DFT results

According to HSE06 hybrid DFT, MoO₂ (Fm3̄m) has a computed band gap of 2.61 eV.
At the optPBE-vdW level, Co₂ZrP₂ (I4/mmm) shows a computed band gap of 0.00 eV.
At the evGW0@PBEsol level, MgBaAsF (P4/nmm) shows a computed band gap of 2.55 eV.
At the HSE06 hybrid DFT level, Fe2S2ClI (Pmm2) (remark: doubtful) shows a computed band gap of 0.65 eV.